With r2SCAN, we obtain for antifluorite potassium selenide (+3% biaxial (001) strain at constant perpendicular cell length) (remark: doubtful) a directional harmonic mean hole mass ⟨1/mh*⟩⁻¹ of 3.261 m0.
With GFN1-xTB (tight binding), we obtain for AlB5P6 (Cm, #8) a directional harmonic mean hole mass ⟨1/mh*⟩⁻¹ of 0.237 m0.
With r2SCAN, we obtain for ordered Mg0.5Zn0.5O (R-3m, #166) a directional harmonic mean hole mass ⟨1/mh*⟩⁻¹ of 1.190 m0.
Calculations on B2Te5 (I4/m, #87) with PBE yield a directional harmonic mean hole mass ⟨1/mh*⟩⁻¹ of 0.345 m0, a VRH shear modulus G of 18.42 GPa, an aggregate Young's modulus Y (VRH) of 41.17 GPa, a c11 of 42.99 GPa and a c12 of -11.94 GPa.
With PBEsol, we obtain for ordered In0.5Al0.5N (P3m1, #156) a directional harmonic mean hole mass ⟨1/mh*⟩⁻¹ of 0.467 m0.
With PBE, we obtain for PbTi2SnO6 (Fm-3m, #225) a directional harmonic mean hole mass ⟨1/mh*⟩⁻¹ of 0.377 m0.
With PBE, we obtain for LuSi2NbO8 (I-4m2) a directional harmonic mean hole mass ⟨1/mh*⟩⁻¹ of 3.537 m0, a VRH shear modulus G of 94.56 GPa, an aggregate Young's modulus Y (VRH) of 244.5 GPa, a c11 of 365.1 GPa and a c12 of 54.35 GPa.
Calculations on Cd2ZnCl6 (P-3m1, #164) (uniaxial strain ε = +4.5% along [11-20]) with PBE+D4 (remark: doubtful) yield a directional harmonic mean hole mass ⟨1/mh*⟩⁻¹ of 1.356 m0.